Computed values

Task: estimate the PET-OMAD-S (machine-learned potential) result for CaCdAsBr (space group P-6m2).
Answer: V/N 29.8 Å^3/atom

Task: estimate the PET-OMAD-S (machine-learned potential) result for CuSeS (space group Pmn2$_1$).
Answer: V/N 17.3 Å^3/atom

Task: estimate the r²SCAN result for Ta$_3$NbP$_4$ (space group C2).
Answer: V/N 15.8 Å^3/atom

Task: estimate the GGA-PBE result for W$_4$Cr (space group R-3m).
Answer: V/N 15.4 Å^3/atom